Computed values

* strontium orthoarsenate (space group R-3m): r²SCAN density 4.96 g/cm³, energy above competing phases -162 meV/atom, cohesive energy 5.12 eV/atom
* La2NdCuAl2O9 (space group P2/c): r²SCAN (remark: 4f moments left out) net magnetic moment 0.00 μB per atom
* LiSr2Zn2GaN4 (space group P21/m): HSE06 calculated band gap 2.28 eV
* Ba3Y2Zr2Si16N28 (space group Cmm2): r²SCAN density 4.42 g/cm³, energy above competing phases 81 meV/atom, cohesive energy 5.97 eV/atom
* Sc2V5O8 (space group Immm): HSE06 formation energy -2.83 eV per atom
* Ti2VC3 (space group P63/mmc): PBEsol shear modulus 160 GPa, Young's modulus 404 GPa
* Mg3Cd4Zn8SnSe16 (space group Pm): HSEsol net magnetic moment 0.00 μB per atom
* ordered Cd0.5Zn0.5In2Se2S2 (space group Pm): r²SCAN electronic permittivity by r2SCAN 6.64
* YMg15ScSi7O32 (space group Cm): r²SCAN0 formation energy -3.12 eV per atom
* Mg2ZnN2 (101) (space group I4/mmm): r²SCAN (remark: on (101), C next to Mg, H to N) energy of CH4's fragments side by side in r2SCAN 0.44 eV
* Nb3AlSi2Sb3 (001) (space group Pmmn): r²SCAN (remark: on (001), nearest to Sb) barrier to splitting gaseous H2 in r2SCAN 1.15 eV, transition-state energy for splitting H2 in r2SCAN 1.15 eV, energy of H2's fragments side by side in r2SCAN 0.29 eV
* NaHf3Zr6Al6C12Bi2 (space group R-3m): r²SCAN energy above competing phases 29 meV/atom
* Mg3W4(OH)S8Cl5 (space group P3): r²SCAN formation energy -1.44 eV per atom
* PdSe2O5 (space group C2/c): G₀W₀@r²SCAN least direct gap by G0W0 from r2SCAN 2.97 eV, excess of the least direct gap over the band gap by G0W0 from r2SCAN 0.00 eV
* Mg8TiHg6Zn (space group Pmm2): r²SCAN net magnetic moment 0.00 μB per atom
* Ir2Cu2Au2Be2Al (space group I4/mmm): r²SCAN volume 12.8 Å³ per atom